Computed values

wurtzite AlN in P63mc, Sr on Al's site, charge +1, spin 1, about Cs symmetry, nucleus: N with 4 Al at 1.85 to 1.90 Å, 2.78 Å from the atom with the most spin, mean of 2 alike
functional: DD-PBE0 on HSE06 geometries
¹⁴N Fermi contact hyperfine constant: 1.76 MHz
axial part b of the ¹⁴N hyperfine interaction (A∥ = a_iso + 2b): 1.56 MHz
spin-up minus spin-down electron count in the atom's Voronoi cell: 0.053 electrons

cubic boron nitride in F-43m, B antisite on the N site, charge +3, spin 1/2, about C1 symmetry, nucleus: N with 4 B at 1.48 to 1.58 Å, 2.69 Å from the atom with the most spin
functional: PBEsol on HSE06 geometries
remark: this charge is never the stable one
¹⁴N Fermi contact hyperfine constant: 3.25 MHz
axial part b of the ¹⁴N hyperfine interaction (A∥ = a_iso + 2b): 2.07 MHz
¹⁴N nuclear quadrupole coupling constant: 0.28 MHz
spin-up minus spin-down electron count in the atom's Voronoi cell: 0.032 electrons

gallium mononitride, Tc at the Ga position, charge +1, spin 1/2, about Cs symmetry, nucleus: N with 1 Tc at 1.92 Å and 3 Ga at 1.98 to 2.01 Å, 1.92 Å from the atom with the most spin
functional: PBEsol on HSE06 geometries
¹⁴N Fermi contact hyperfine constant: -1.50 MHz
axial part b of the ¹⁴N hyperfine interaction (A∥ = a_iso + 2b): 2.47 MHz
¹⁴N nuclear quadrupole coupling constant: 0.15 MHz
spin-up minus spin-down electron count in the atom's Voronoi cell: 0.049 electrons